Simulation summary

- AgNa3Cl4 in I4/mmm: r2SCAN bulk over shear modulus 2.10, longitudinal sound speed 4.16 km/s, transverse sound speed 2.24 km/s, mean sound speed 2.50 km/s, Debye temperature 267 K, minimum lattice thermal conductivity 0.62 W/(m K)
- GaCuAu2 in P4/mmm: r2SCAN mean Bader charge (Au) -0.53 e, mean Bader charge (Cu) 0.37 e, mean Bader charge (Ga) 0.70 e
- Tl3Sr2PaO6 in C2/m: r2SCAN electron effective mass 0.64 m_e
- KCaP3O9 in Pnma: r2SCAN energy above hull 6 meV/atom, cohesive energy 5.39 eV/atom, density 2.31 g/cm³
- RuSc2LiO6 in P2_1/c: r2SCAN shifted to the HSE06 gap calculated onset above band gap 0.08 eV, onset of direct absorption at 10 per μm 2.91 eV, direct absorption at 589 nm 0.00 per μm, efficiency of an ideal solar cell 0.5 μm thick by direct absorption 9.0 %
- Zn4Ni15Cr in P4/mmm: r2SCAN site moments (Cr) -2.34 μB
- Y8Ge5Bi in I-4: r2SCAN formation energy -0.99 eV/atom
- BaRh4Bi12 in Im-3: r2SCAN+rVV10 absorption of a small sphere in water (400 to 700 nm) 12 μm²/μm³, absorption of a small sphere in water (700 to 1350 nm) 3.2 μm²/μm³
- LiNa2As in P6_3/mmc: r2SCAN distance to the next valence band 0.00 eV
- Y2LaP3 in P-3m1: r2SCAN colour CIELAB (L*) 65, colour CIELAB (a*) 2, colour CIELAB (b*) 1, colour CIELAB (C*) 2
- CdPd6Ce in P4/mmm: r2SCAN calculated band gap 0.00 eV
- RuRhBa2O6 in C2/m: r2SCAN electrons per atom (filled shells, O 2p) 5.1, band centre from the Fermi level (filled shells, O 2p) -3.56 eV
- Ga4Sb2O9 in Pbam: r2SCAN distance to the next valence band 0.00 eV
- AlSe2H in Pm: r2SCAN+rVV10 hole mass (at 8° from [10−1]) 0.68 m_e, hole mass (at 9° from [101]) 0.99 m_e, hole mass (along b) 2.7 m_e
- V2O4F in Cc: r2SCAN+U distance to the next valence band of its spin 0.02 eV
- MoZn3 in Cmmm: r2SCAN states at the Fermi level per eV per atom of its element (Mo 4d) 0.34, states at the Fermi level per eV per atom of its element (Zn 3d) 0.005